Task: estimate the r²SCAN+D3(BJ) result for Al2Mo(001) surface (Cmcm) (9.2 Å film).
Answer: E_vac − EF 4.3 eV

Task: estimate the HISS result for a (100) film of HgTlCl (about 9 Å thick (on the ordered crystal's own axes), with F for the outermost Cl).
Answer: calculated VBM–CBM gap 1.4 eV